Simulation summary

| Compound | Symmetry | Functional | Remark | FeCoGe4–FeNiGe4 mixing energy (Cmmm endmembers as reference) [meV atom⁻¹] |
|---|---|---|---|---|
| NiCoFe2Ge8 | No. 71 | vdW-DF2 | doubtful: it includes the strain energy of another functional's geometry | -2.945 |